## gaseous BiPh2⁺, singlet, cation of: diphenylbismuth
ωB97X-D3(BJ) results
Bi Hirshfeld charge: 0.73 e
Hirshfeld charge on each phenyl ligand: 0.13 e